Computed values

Calculations on a vacancy of O next to interstitial H in Si2N2O in Cmc21 (charge -2, spin 1/2, about C1 symmetry, nucleus: Si with 1 O at 1.64 Å and 3 N at 1.70 to 1.74 Å, 4.66 Å from the atom with the most spin) with DD-PBE0 on HSE06 geometries (remark: the isotropic part lacks core polarization) yield a ²⁹Si a_iso of -24.8 MHz and a ²⁹Si anisotropic hyperfine parameter b (with A∥ = a + 2b) of -1.72 MHz.
Calculations on C_i–Au_Si in Si (charge -2, spin 1/2, about Cs symmetry, nucleus: Si with 4 Si at 2.33 to 2.37 Å, 3.29 Å from the atom with the most spin, mean of 2 alike) with HSE06 (remark: the isotropic part lacks core polarization) yield a ²⁹Si a_iso of -70.3 MHz and a ²⁹Si anisotropic hyperfine parameter b (with A∥ = a + 2b) of -6.06 MHz.
Calculations on Va_C–P_C in 4H-SiC (4H polytype, charge 0, spin 1/2, on the hexagonal site of C and the quasi-cubic site of C, about Cs symmetry, nucleus: Si with 3 C at 1.90 to 1.92 Å, with the most spin, mean of 2 alike) with r2SCAN on HSE06 geometries (remark: this charge is never the stable one; the isotropic part lacks core polarization) yield a ²⁹Si a_iso of -287 MHz and a ²⁹Si anisotropic hyperfine parameter b (with A∥ = a + 2b) of -28.3 MHz.
Calculations on Au on Si's site in beta-Si3N4 in P63/m (charge 0, spin 1/2, about C1 symmetry, nucleus: Si with 4 N at 1.69 to 1.74 Å, 1.69 Å from the atom with the most spin, the higher in isotropic coupling's size of 2 such) with PBEsol on HSE06 geometries (remark: the ground state is unsure; the isotropic part lacks core polarization) yield a ²⁹Si a_iso of 9.41 MHz and a ²⁹Si anisotropic hyperfine parameter b (with A∥ = a + 2b) of -1.04 MHz.